DFT results

We ran RPBE//r²SCAN+rVV10 on the etch step (*O)(*Si)(*SiH)SiF + HF(g) → (*O)(*Si)SiF2 + *SiH2 (HF breaking the Si-Si dimer bond; O inserted in one of its back bonds) on dimer-reconstructed Si(100)-(2×1) surface with each dimer atom capped by one H (1.18 nm² cell) (remark: r2SCAN+rVV10 missed its lab check on barriers) and found that its ΔE‡ relative to the adsorbed state is 1.46 eV, its TS energy relative to separated reactants is 1.40 eV and its reverse activation energy is 2.72 eV.
We ran r2SCAN on an O atom (bonded to 3 Zn; 3.86 Å from the defect) at interstitial H (charge +1; as a hydroxyl; nearest metals Zn at 2.6 Å, Zn at 2.7 Å, Zn at 2.8 Å, Zn at 3.0 Å and Zn at 3.0 Å) in a-Ga-Zn-O (cation ratio Ga:Zn = 1:5) (remark: not checked against measurements; a learned potential made the glass; includes a lasting rearrangement of the glass; without the cell's charged background, about 0.2 eV higher per unit of positive charge; with the core hole its sign may differ) and found that its O 1s BE shift (initial state only) vs. mean O BE of the defect-free film is -0.30 eV and its defect-induced initial-state shift in the O 1s binding energy of the same atom is -0.09 eV.
When the reaction Al* + 3 F* + 2 SiH4(g) → Al vacancy + AlH2F(g) + 2 SiH3F(g) at a top Al atom (originally bonded to 3 F and 3 O) on fluorinated α-Al2O3 (0001) surface with an F coverage of 10.2 nm⁻² (in a rebuilt form of the surface, 1.37 nm² cell) is calculated with HSE06-D3(BJ)//r²SCAN+rVV10 (remark: r2SCAN+rVV10 missed its lab check on which materials etch; the starting site has a lower form; the surface has many rebuilt forms, and lower ones may exist), the net reaction energy per atom removed is 5.65 eV.
We ran ωB97M-V//ωB97X-D3(BJ) on the gas-phase dissociation GeF4(NHMe2)⁺ (in loosely held pieces) → GeF4⁺ + HNMe2 (remark: not checked against measurements) and found that its D(0 K) is 6.76 eV.
When In-site B at the (111) ISF in InP (indium phosphide) (F-43m) (charge 0) is calculated with HSE06 on r²SCAN geometries (VASP) (remark: not checked against measurements), the E_seg at the site nearest the fault plane, negative for binding is 0.029 eV and the ΔE_seg (most favorable site near the fault, negative = segregation favored) is -0.017 eV.
We ran r²SCAN+rVV10 on tetrakis(ethylmethylamido)hafnium adsorbed on a full inhibitor layer of acetylacetone (enol) (bound by Hacac → C5H7O2* + ½ H2; 2.7 per nm²), less one molecule per cell, on clean Cu(111) (1.48 nm² cell) and found that its shortest hydrogen–copper distance, from the molecule to the surface is 2.66 Å, its elevation of the precursor's Hf above the highest non-hydrogen atom of the undisturbed layer is 2.1 Å and its net Bader charge on the adsorbed molecule is -0.02 e.
We ran transition-state theory on optB88-vdW//r²SCAN+rVV10 on the reaction O-H* + HfCp2Cl2 → O-Hf(C5H5)Cl2* + CpH (HfCp2Cl2 = dichlorobis(cyclopentadienyl)hafnium) at a full inhibitor layer of bis(dimethylamino)dimethylsilane (bound by SiMe2(NMe2)2 + H* → SiC4H12N* + C2H7N; 1.7 per nm²) on OH-terminated amorphous HfO2 (6.7 OH nm⁻²) (1.19 nm² cell, gas at 10 Pa) (remark: not checked against measurements; from a constrained structure, not a true saddle; includes a rearrangement of the surface; one patch of a glass that a learned potential made; with estimated vibrations) and found that its log10 of the net rate per site in s⁻¹ at 150 °C, for this reaction in the absence of competing ones is -22.1, its log10 of the net rate per site in s⁻¹ at 250 °C, for this reaction in the absence of competing ones is -18.3 and its log10 of the net rate per site in s⁻¹ at 350 °C, for this reaction in the absence of competing ones is -15.7.
We ran transition-state theory on r²SCAN+rVV10 on the reaction HfCp(NMe2)3 → C11H22HfN3* + H* (by C-H scission; HfCp(NMe2)3 = (cyclopentadienyl)tris(dimethylamido)hafnium) at a full inhibitor layer of thiophene (bound by thiophene → C4H4S*; 2.7 per nm²), less one molecule per cell, on clean W(110) (1.48 nm² cell, gas at 10 Pa) (remark: not checked against measurements; assumes that the H is carried off; from a constrained structure, not a true saddle; the true top may be higher; with estimated vibrations) and found that its log10 of the net rate per site in s⁻¹ at 150 °C, for this reaction in the absence of competing ones is 4.1, its log10 of the net rate per site in s⁻¹ at 250 °C, for this reaction in the absence of competing ones is 3.0 and its log10 of the net rate per site in s⁻¹ at 350 °C, for this reaction in the absence of competing ones is 1.4.